Relaxed structures from a DFT study of interstitial H near the interface of Al2O3 on Ge(001)

They can include metastable forms and reference structures, such as a clean host or a free molecule. Learned potentials proposed many of the starting structures, and made any amorphous part.

A periodic cell (Al52Ge96H5O90, charge -1), relaxed in r2SCAN:
243
Lattice="11.3521 0 0 0 11.3521 0 0.9681 0.4424 29.8057" pbc="T T T"
O 8.563 8.801 0.092
Ge 5.095 10.626 0.447
Ge 2.151 2.044 0.506
Ge 4.45 4.282 0.466
Ge 7.505 1.469 0.704
Ge 10.624 4.915 0.777
Ge 1.099 6.588 0.835
Ge 7.507 7.501 0.888
Ge 9.918 9.764 0.92
Ge 3.357 0.335 1.853
Ge 0.327 3.029 1.89
Ge 5.982 2.965 1.93
Ge 3.113 5.771 1.958
Ge 5.863 8.846 2.015
Ge 8.869 5.877 2.131
Ge 0.266 8.51 2.119
Ge 8.797 0.118 2.22
Ge 1.795 10.155 3.261
Ge 10.319 1.601 3.415
Ge 7.35 4.434 3.387
Ge 4.491 7.288 3.357
Ge 4.632 1.609 3.493
Ge 1.772 4.325 3.453
Ge 7.362 10.047 3.576
Ge 10.203 7.261 3.653
Ge 0.375 0.154 4.793
Ge 8.797 2.988 4.792
Ge 5.943 5.871 4.797
Ge 3.079 8.68 4.785
Ge 5.979 0.162 4.928
Ge 3.168 2.967 4.906
Ge 0.332 5.766 4.886
Ge 8.788 8.681 5.005
Ge 1.742 1.546 6.307
Ge 7.423 1.593 6.297
Ge 4.567 4.443 6.27
Ge 10.216 4.379 6.265
Ge 7.351 7.224 6.324
Ge 1.715 7.256 6.273
Ge 4.518 10.066 6.259
Ge 10.274 10.138 6.285
Ge 3.144 0.119 7.717
Ge 8.832 0.168 7.704
Ge 0.278 2.971 7.692
Ge 5.966 3.001 7.683
Ge 3.126 5.825 7.68
Ge 8.808 5.8 7.698
Ge 0.277 8.651 7.681
Ge 5.935 8.673 7.703
Ge 4.564 1.567 9.126
Ge 10.233 1.572 9.141
Ge 1.706 4.409 9.112
Ge 7.396 4.388 9.115
Ge 4.526 7.245 9.107
Ge 10.212 7.238 9.131
Ge 1.694 10.065 9.101
Ge 7.388 10.092 9.114
Ge 3.068 2.928 10.517
Ge 5.973 5.832 10.479
Ge 3.09 8.647 10.511
Ge 8.769 8.645 10.536
Ge 11.661 11.497 10.521
Ge 5.996 0.166 10.555
Ge 8.795 2.971 10.55
Ge 11.638 5.815 10.552
Ge 4.54 4.392 11.826
Ge 4.5 10.087 11.889
Ge 10.208 10.114 11.902
Ge 1.673 1.532 12.03
Ge 7.423 1.567 12.031
Ge 10.238 4.356 11.969
Ge 7.338 7.224 11.968
Ge 1.686 7.276 11.988
Ge 5.919 3.051 13.321
Ge 3.154 5.773 13.271
Ge 8.794 5.771 13.328
Ge 5.845 8.659 13.307
Ge 11.608 8.767 13.372
Ge 3.113 11.427 13.398
Ge 8.92 11.504 13.441
Ge 11.518 2.857 13.471
Ge 7.312 10.084 14.629
Ge 4.628 1.494 14.724
Ge 1.766 4.312 14.653
Ge 10.167 7.294 14.683
Ge 7.455 4.304 14.806
Ge 4.46 7.207 14.769
Ge 1.644 10.15 14.942
Ge 10.112 1.615 15.176
Ge 11.712 5.861 15.849
Ge 6.4 0.488 16.005
Ge 6.239 6.039 15.988
Ge 8.545 8.569 16.029
Ge 3.078 2.789 16.1
Ge 2.754 8.34 16.168
Ge 7.953 2.424 16.373
Ge 0.549 0.413 16.581
O 7.444 7.23 16.706
O 1.435 7.044 16.862
H 10.993 5.173 17.026
O 1.756 1.889 17.114
O 6.35 3.136 17.417
O 9.112 9.459 17.403
H 5.824 11.457 17.357
O 3.553 9.097 17.508
O 3.546 3.551 17.663
O 5.748 5.849 17.733
O 8.693 2.319 18.093
O 11.702 10.999 18.126
O 6.492 9.169 18.211
Al 5.225 4.221 18.388
Al 6.617 7.344 18.503
Al 1.835 3.116 18.568
Al 0.964 6.759 18.598
Al 4.795 9.193 18.672
O 1.638 5.075 18.854
Al 7.035 2.434 18.992
O 11.411 3.038 19.008
Al 8.336 9.375 18.994
O 5.746 1.329 19.307
O 1.256 8.31 19.252
O 10.735 6.21 19.371
O 8.116 7.579 19.434
Al 11.689 9.774 19.399
Al 9.856 2.222 19.541
O 5.076 7.694 19.571
O 6.624 3.984 19.763
O 4.351 4.775 19.842
O 10.051 9.17 19.866
O 4.47 10.39 19.943
Al 11.212 4.573 20.039
O 7.703 10.659 20.075
O 2.488 3.001 20.241
Al 6.027 11.309 20.235
Al 2.685 4.902 20.338
Al 9.781 7.444 20.333
O 8.093 1.895 20.374
O 10.256 0.707 20.586
O 9.767 3.747 20.689
O 1.358 10.705 20.72
Al 5.61 4.436 21.133
O 2.932 6.565 21.07
Al 3.096 10.49 21.075
Al 4.475 7.462 21.196
O 1.05 4.958 21.33
Al 8.549 0.338 21.366
Al 8.398 3.147 21.606
Al 11.62 0.454 21.67
O 5.624 6.144 21.718
O 8.801 6.979 21.837
O 11.195 7.417 21.762
Al 2.72 2.393 21.886
Al 1.397 6.611 21.946
O 3.456 0.655 22.031
O 3.505 8.986 22.01
O 6.275 11.511 22.026
O 4.595 3.3 22.086
O 0.976 1.904 22.348
Al 7.104 6.943 22.255
O 6.243 8.478 22.274
O 7.292 4.283 22.355
O 8.797 1.702 22.597
O 8.516 10.363 22.705
Al 4.917 0.632 23.071
Al 10.054 7.152 23.072
Al 6.789 9.915 23.147
O 11.277 10.921 23.187
O 2.589 3.272 23.503
O 1.813 6.724 23.605
Al 3.784 9.184 23.747
Al 4.306 3.472 23.83
H 5.391 7.746 23.779
O 5.091 10.397 23.877
O 7.355 6.486 23.974
Al 9.77 10.289 24.01
Al 0.907 2.723 24.068
Al 7.141 4.606 24.114
O 10.414 5.832 24.226
O 9.981 8.488 24.21
O 4.854 1.849 24.329
Al 8.877 1.871 24.307
O 4.581 7.647 24.339
O 10.311 2.927 24.429
O 5.316 4.807 24.528
O 7.388 2.806 24.593
Al 1.032 10.979 24.608
Al 0.81 5.972 24.727
O 2.565 10.056 24.67
O 7.134 9.145 24.876
O 9.033 11.606 25.022
O 1.332 1.286 25.093
O 0.877 4.285 25.179
Al 9.974 4.439 25.389
Al 7.706 7.502 25.401
Al 4.983 6.297 25.52
O 11.208 10.11 25.61
O 8.19 4.764 25.667
Al 10.729 8.31 25.977
Al 5.208 1.509 26.08
O 12.027 7.037 26.129
O 6.607 0.416 26.21
Al 6.463 10.015 26.332
Al 7.342 3.293 26.358
Al 3.257 10.207 26.415
O 3.748 0.627 26.469
O 6.386 6.899 26.482
O 9.078 7.68 26.462
O 2.778 3.163 26.645
O 3.76 5.934 26.688
Al 2.163 1.502 26.838
O 5.691 3.031 26.808
Al 8.426 11.723 26.779
O 8.548 2.192 26.921
O 2.79 8.527 26.918
O 4.898 9.616 26.92
Al 0.918 3.888 26.963
O 10.465 4.103 27.047
O 1.716 11.017 27.246
Al 2.118 6.896 27.291
O 7.963 10 27.352
O 11.957 2.227 27.516
Al 11.297 10.618 27.499
O 10.018 0.439 27.605
Al 3.451 4.419 27.618
O 10.761 8.945 27.689
Al 10.165 2.327 27.803
O 1.77 5.157 27.844
Al 9.032 8.72 28.026
Al 6.467 6.85 28.316
Al 3.893 8.627 28.427
O 2.664 1.44 28.938
O 6.355 5.21 28.873
O 8.035 7.515 28.939
H 5.639 10.512 28.918
O 2.532 7.398 28.972
O 5.253 7.782 29.027
Al 2.175 11.121 29.037
H 11.015 5.138 29.197
O 4.013 3.89 29.28
O 11.811 10.852 29.336
O 9.63 2.659 29.449
O 3.347 9.978 29.383
O 7.394 0.78 29.623

A periodic cell (Al52Ge96H5O90, charge -1), relaxed in r2SCAN:
243
Lattice="11.3521 0 0 0 11.3521 0 0.9681 0.4424 29.8057" pbc="T T T"
O 8.561 8.795 0.088
Ge 2.15 2.043 0.511
Ge 4.442 4.276 0.478
Ge 5.09 10.62 0.453
Ge 7.498 1.464 0.701
Ge 10.618 4.908 0.785
Ge 1.093 6.58 0.845
Ge 7.503 7.496 0.889
Ge 9.916 9.76 0.919
Ge 3.349 0.328 1.856
Ge 0.322 3.021 1.894
Ge 5.975 2.956 1.935
Ge 3.107 5.765 1.97
Ge 5.86 8.84 2.018
Ge 8.863 5.871 2.135
Ge 0.261 8.506 2.121
Ge 8.792 0.114 2.219
Ge 1.791 10.148 3.266
Ge 10.313 1.595 3.418
Ge 7.345 4.427 3.39
Ge 4.487 7.283 3.362
Ge 4.626 1.6 3.497
Ge 1.765 4.317 3.459
Ge 7.358 10.043 3.577
Ge 10.198 7.258 3.655
Ge 0.37 0.149 4.796
Ge 8.792 2.983 4.795
Ge 5.939 5.865 4.801
Ge 3.075 8.674 4.791
Ge 5.975 0.157 4.931
Ge 3.164 2.961 4.909
Ge 0.327 5.762 4.889
Ge 8.784 8.678 5.007
Ge 1.737 1.542 6.309
Ge 7.419 1.589 6.3
Ge 4.563 4.438 6.273
Ge 10.211 4.375 6.267
Ge 7.347 7.22 6.326
Ge 1.711 7.25 6.277
Ge 4.515 10.061 6.261
Ge 10.27 10.133 6.288
Ge 3.141 0.116 7.719
Ge 8.829 0.165 7.706
Ge 0.275 2.968 7.694
Ge 5.963 2.998 7.686
Ge 3.123 5.821 7.683
Ge 8.805 5.798 7.699
Ge 0.274 8.648 7.684
Ge 5.932 8.67 7.705
Ge 4.561 1.565 9.128
Ge 10.231 1.569 9.142
Ge 1.703 4.406 9.114
Ge 7.394 4.386 9.116
Ge 4.524 7.242 9.108
Ge 10.21 7.236 9.133
Ge 1.692 10.062 9.102
Ge 7.385 10.089 9.116
Ge 3.066 2.926 10.519
Ge 5.972 5.831 10.48
Ge 3.089 8.646 10.511
Ge 8.768 8.644 10.537
Ge 11.66 11.496 10.522
Ge 5.994 0.165 10.555
Ge 8.794 2.971 10.551
Ge 11.637 5.814 10.553
Ge 4.538 4.392 11.826
Ge 4.499 10.086 11.889
Ge 10.208 10.114 11.902
Ge 1.673 1.532 12.031
Ge 7.421 1.567 12.031
Ge 10.239 4.355 11.968
Ge 7.337 7.223 11.968
Ge 1.685 7.276 11.988
Ge 5.918 3.052 13.319
Ge 3.153 5.774 13.27
Ge 8.796 5.773 13.326
Ge 5.845 8.66 13.307
Ge 11.608 8.769 13.372
Ge 3.115 11.429 13.398
Ge 8.921 11.507 13.438
Ge 11.519 2.86 13.473
Ge 7.314 10.087 14.624
Ge 4.629 1.496 14.724
Ge 1.767 4.315 14.655
Ge 10.169 7.294 14.684
Ge 7.456 4.308 14.8
Ge 4.46 7.207 14.768
Ge 1.644 10.153 14.941
Ge 10.114 1.617 15.174
Ge 11.715 5.865 15.853
Ge 6.404 0.491 16.001
Ge 6.243 6.042 15.984
Ge 8.548 8.574 16.024
Ge 3.082 2.792 16.101
Ge 2.755 8.344 16.165
Ge 7.955 2.43 16.369
Ge 0.554 0.42 16.58
O 7.441 7.24 16.699
O 1.436 7.053 16.863
H 10.997 5.178 17.031
O 1.761 1.897 17.117
O 6.36 3.139 17.409
O 9.116 9.467 17.397
H 5.829 11.46 17.352
O 3.557 9.105 17.5
O 3.555 3.557 17.661
O 5.758 5.848 17.727
O 8.704 2.328 18.087
O 11.705 11.003 18.123
O 6.495 9.176 18.215
Al 5.237 4.224 18.388
Al 6.62 7.347 18.502
Al 1.846 3.133 18.57
Al 0.972 6.768 18.603
Al 4.795 9.187 18.669
O 1.655 5.091 18.857
Al 7.046 2.436 18.985
O 11.421 3.055 19.01
Al 8.341 9.377 18.988
O 5.758 1.325 19.289
O 1.265 8.319 19.255
O 10.746 6.217 19.381
O 8.129 7.58 19.417
Al 11.694 9.779 19.398
Al 9.868 2.233 19.536
O 5.075 7.684 19.558
O 6.632 3.983 19.754
O 4.367 4.777 19.842
O 10.057 9.174 19.865
O 4.471 10.389 19.938
Al 11.226 4.583 20.052
O 7.714 10.665 20.066
O 2.494 3.017 20.24
Al 6.033 11.304 20.214
Al 2.706 4.924 20.341
Al 9.78 7.449 20.331
O 8.105 1.899 20.366
O 10.264 0.712 20.579
O 9.781 3.75 20.699
O 1.36 10.712 20.716
Al 5.628 4.439 21.134
O 2.967 6.58 21.084
Al 3.096 10.494 21.07
Al 4.526 7.489 21.213
O 1.07 4.979 21.335
Al 8.557 0.341 21.355
Al 8.409 3.142 21.605
Al 11.626 0.463 21.664
O 5.644 6.143 21.723
O 8.795 7.002 21.835
O 11.209 7.422 21.779
Al 2.725 2.404 21.881
O 3.454 0.663 22.019
Al 1.426 6.633 21.953
O 3.493 8.989 22.008
O 6.275 11.524 22.004
O 4.598 3.3 22.081
O 6.244 8.522 22.141
O 0.98 1.911 22.344
O 7.285 4.257 22.347
Al 7.088 6.989 22.268
O 8.806 1.694 22.594
O 8.503 10.36 22.706
Al 4.916 0.643 23.053
Al 10.048 7.159 23.07
Al 6.762 9.921 23.074
O 11.279 10.927 23.18
O 2.592 3.276 23.504
O 1.859 6.731 23.616
Al 3.776 9.178 23.735
Al 4.31 3.471 23.823
O 5.088 10.398 23.841
O 7.381 6.477 23.961
Al 9.774 10.293 23.997
Al 0.911 2.726 24.064
Al 7.143 4.608 24.096
O 10.428 5.841 24.219
O 9.965 8.495 24.213
O 4.858 1.849 24.323
Al 8.879 1.869 24.304
O 10.313 2.927 24.421
O 5.311 4.812 24.519
O 4.639 7.764 24.497
O 7.393 2.809 24.585
H 5.519 8.23 24.599
Al 1.035 10.984 24.604
Al 0.825 5.98 24.72
O 2.566 10.061 24.667
O 7.019 9.056 24.874
O 9.03 11.598 25.014
O 1.333 1.291 25.091
O 0.873 4.291 25.176
Al 9.986 4.442 25.377
Al 7.719 7.439 25.417
Al 4.969 6.281 25.526
O 11.213 10.112 25.605
O 8.198 4.771 25.654
Al 10.731 8.315 25.973
Al 5.212 1.506 26.073
O 12.029 7.044 26.122
O 6.608 0.403 26.2
Al 7.349 3.296 26.346
Al 6.457 10.007 26.347
Al 3.251 10.207 26.415
O 3.749 0.629 26.467
O 6.388 6.854 26.491
O 9.085 7.67 26.465
O 2.77 3.168 26.652
O 3.744 5.932 26.694
Al 2.163 1.505 26.842
O 5.702 3.025 26.799
Al 8.427 11.719 26.769
O 8.55 2.188 26.904
O 2.768 8.542 26.944
O 4.89 9.617 26.928
Al 0.91 3.888 26.961
O 10.458 4.101 27.041
O 1.716 11.024 27.249
Al 2.109 6.903 27.297
O 7.971 9.987 27.33
O 11.951 2.226 27.516
Al 11.299 10.62 27.497
O 10.014 0.435 27.601
Al 3.427 4.427 27.632
O 10.762 8.946 27.684
Al 10.161 2.325 27.798
O 1.75 5.162 27.847
Al 9.036 8.713 28.029
Al 6.463 6.838 28.325
Al 3.881 8.628 28.441
O 2.663 1.442 28.94
O 6.36 5.205 28.897
O 8.031 7.513 28.937
H 5.637 10.503 28.924
O 2.534 7.385 28.982
O 5.249 7.781 29.02
Al 2.173 11.123 29.042
H 11.009 5.131 29.205
O 4.005 3.897 29.282
O 11.808 10.851 29.336
O 9.617 2.657 29.441
O 3.34 9.978 29.403
O 7.391 0.77 29.623

A periodic cell (Al52Ge96H5O90, charge +1), relaxed in HSE06:
243
Lattice="11.3521 0 0 0 11.3521 0 0.9681 0.4424 29.8057" pbc="T T T"
O 8.515 8.746 0.067
Ge 2.072 1.98 0.463
Ge 4.362 4.228 0.468
Ge 5.002 10.583 0.452
Ge 7.466 1.426 0.676
Ge 10.461 4.792 0.761
Ge 7.463 7.48 0.858
Ge 9.847 9.717 0.874
Ge 0.886 6.469 0.952
Ge 3.307 0.33 1.886
Ge 0.281 3.004 1.901
Ge 5.978 2.968 1.9
Ge 3.015 5.724 1.95
Ge 5.818 8.815 2.008
Ge 0.17 8.485 2.143
Ge 8.742 0.068 2.195
Ge 8.796 5.859 2.152
Ge 1.73 10.129 3.239
Ge 4.427 7.252 3.328
Ge 10.267 1.544 3.39
Ge 7.295 4.418 3.404
Ge 4.606 1.623 3.474
Ge 1.711 4.294 3.469
Ge 7.309 10.021 3.568
Ge 10.121 7.244 3.676
Ge 0.336 0.134 4.793
Ge 8.784 2.979 4.782
Ge 5.885 5.858 4.796
Ge 3.058 8.687 4.768
Ge 5.946 0.162 4.905
Ge 3.134 2.951 4.906
Ge 0.282 5.755 4.88
Ge 8.717 8.663 5.018
Ge 1.676 7.248 6.243
Ge 4.496 10.064 6.239
Ge 1.71 1.524 6.291
Ge 7.397 1.574 6.275
Ge 4.524 4.43 6.269
Ge 10.191 4.362 6.262
Ge 7.296 7.2 6.325
Ge 10.229 10.111 6.27
Ge 8.816 0.165 7.697
Ge 0.261 2.958 7.675
Ge 5.956 2.998 7.671
Ge 3.103 5.839 7.674
Ge 8.78 5.786 7.679
Ge 0.255 8.647 7.676
Ge 5.903 8.668 7.69
Ge 3.121 11.459 7.695
Ge 4.547 1.549 9.097
Ge 10.221 1.567 9.125
Ge 1.683 4.399 9.089
Ge 7.388 4.377 9.103
Ge 4.508 7.248 9.1
Ge 10.188 7.219 9.109
Ge 1.686 10.055 9.083
Ge 7.367 10.077 9.091
Ge 5.994 0.166 10.537
Ge 3.076 2.937 10.501
Ge 8.789 2.964 10.533
Ge 5.971 5.832 10.456
Ge 11.632 5.814 10.536
Ge 3.079 8.645 10.5
Ge 8.768 8.647 10.523
Ge 11.66 11.494 10.491
Ge 4.547 4.395 11.803
Ge 10.241 4.343 11.942
Ge 7.338 7.213 11.947
Ge 4.501 10.078 11.864
Ge 10.219 10.11 11.87
Ge 1.675 1.522 11.995
Ge 7.427 1.559 12.011
Ge 1.683 7.27 11.969
Ge 3.162 5.772 13.242
Ge 5.926 3.049 13.287
Ge 8.819 5.777 13.308
Ge 5.862 8.667 13.294
Ge 11.614 8.769 13.343
Ge 11.544 2.865 13.448
Ge 3.135 11.436 13.377
Ge 8.946 11.506 13.402
Ge 1.792 4.312 14.633
Ge 7.353 10.085 14.59
Ge 4.649 1.5 14.699
Ge 4.473 7.194 14.736
Ge 10.187 7.299 14.665
Ge 7.446 4.32 14.754
Ge 1.648 10.15 14.901
Ge 10.131 1.608 15.132
Ge 11.766 5.892 15.831
Ge 6.455 0.507 15.946
Ge 6.26 6.048 15.98
Ge 8.559 8.563 16.009
Ge 3.109 2.791 16.084
Ge 2.786 8.352 16.131
Ge 7.954 2.475 16.335
Ge 0.585 0.431 16.544
O 7.464 7.233 16.659
O 1.506 7.068 16.811
H 11.047 5.223 17.017
O 1.781 1.896 17.061
O 6.396 3.156 17.35
H 5.933 11.51 17.326
O 3.614 9.108 17.434
O 9.142 9.455 17.36
O 3.582 3.543 17.628
O 5.789 5.84 17.708
O 8.733 2.347 18.012
O 11.725 10.986 18.058
O 6.512 9.147 18.185
Al 5.267 4.213 18.384
Al 1.864 3.135 18.543
Al 6.64 7.337 18.511
Al 1.017 6.767 18.579
Al 4.813 9.155 18.644
O 1.7 5.094 18.807
Al 7.082 2.415 18.928
O 11.437 3.066 18.945
Al 8.399 9.343 18.96
O 5.829 1.256 19.141
O 1.308 8.329 19.183
O 10.79 6.217 19.348
O 8.169 7.558 19.383
Al 11.723 9.775 19.356
Al 9.895 2.231 19.494
O 5.089 7.66 19.536
O 6.627 3.934 19.715
O 4.383 4.738 19.833
O 10.103 9.139 19.83
O 4.494 10.374 19.885
Al 11.245 4.576 20.008
O 7.765 10.643 19.994
Al 6.079 11.266 20.116
O 2.493 2.996 20.201
O 8.148 1.891 20.294
Al 2.725 4.911 20.313
Al 9.814 7.424 20.327
O 10.297 0.709 20.529
O 9.802 3.743 20.643
O 1.374 10.692 20.676
Al 3.117 10.469 21.021
Al 5.648 4.369 21.13
O 2.991 6.564 21.084
Al 4.573 7.47 21.213
Al 8.571 0.331 21.291
O 1.096 4.947 21.28
Al 11.638 0.435 21.638
Al 8.433 3.129 21.553
O 5.668 6.085 21.681
Al 2.741 2.355 21.833
O 8.81 6.986 21.819
O 11.23 7.348 21.792
Al 1.446 6.566 21.948
O 6.346 11.533 21.883
O 3.479 0.625 21.957
O 4.636 3.128 21.999
O 3.521 9 21.987
O 6.228 8.453 22.095
O 1.007 1.861 22.339
O 7.299 4.201 22.316
Al 7.097 6.924 22.267
O 8.829 1.683 22.529
O 8.548 10.346 22.614
Al 4.989 0.678 22.92
Al 6.816 9.866 22.977
Al 10.05 7.099 23.077
O 11.286 10.916 23.168
O 2.614 3.252 23.435
O 1.895 6.575 23.617
Al 4.34 3.414 23.737
Al 3.867 9.272 23.698
O 5.195 10.433 23.729
O 7.425 6.423 23.938
Al 9.764 10.257 23.944
Al 0.964 2.704 24.058
Al 7.053 4.575 24.077
Al 8.903 1.837 24.232
H 3.292 7.084 24.155
O 10.047 8.473 24.178
O 4.812 1.762 24.289
O 10.456 5.802 24.262
O 10.327 2.897 24.404
O 5.351 4.58 24.449
O 4.061 7.665 24.474
O 7.408 2.708 24.6
Al 1.045 10.981 24.578
O 7.23 9.101 24.692
O 2.595 10.082 24.665
Al 0.842 5.912 24.768
O 9.022 11.578 24.977
O 1.391 1.272 25.11
O 0.936 4.226 25.213
Al 9.949 4.386 25.379
Al 7.621 7.438 25.354
O 11.246 10.093 25.594
O 8.158 4.719 25.656
Al 10.722 8.267 25.926
Al 5.18 1.464 25.998
O 12.113 7.074 26.11
Al 6.543 10.006 26.067
O 6.58 0.409 26.182
Al 4.52 7.55 26.239
Al 7.323 3.262 26.3
O 4.924 9.428 26.268
O 9.036 7.62 26.393
Al 3.273 10.183 26.366
O 3.784 0.568 26.561
O 6.293 7.178 26.555
Al 8.41 11.721 26.731
O 5.593 3.061 26.813
O 2.857 3.17 26.757
Al 2.192 1.497 26.858
O 3.789 5.962 26.901
O 8.442 2.163 27.023
Al 0.971 3.854 27.013
O 10.448 3.996 27.018
O 3.02 8.39 27.07
O 7.925 9.974 27.247
O 1.741 10.888 27.257
Al 4.158 4.183 27.356
Al 2.061 6.671 27.419
Al 11.26 10.578 27.419
O 10.008 0.428 27.531
O 11.981 2.172 27.521
O 10.68 8.92 27.635
Al 10.155 2.297 27.77
Al 8.953 8.659 27.915
O 1.5 5.152 27.983
Al 6.362 6.896 28.323
O 6.04 5.227 28.75
Al 3.57 8.501 28.831
O 2.625 1.354 28.939
O 7.944 7.496 28.932
H 5.531 10.485 28.913
O 5.122 7.858 28.989
Al 2.076 11.071 29.028
O 2.211 7.414 29.085
H 10.838 5.049 29.188
O 4.076 3.673 29.332
O 11.724 10.811 29.3
O 9.635 2.57 29.453
O 3.209 9.971 29.605
O 7.284 0.755 29.678
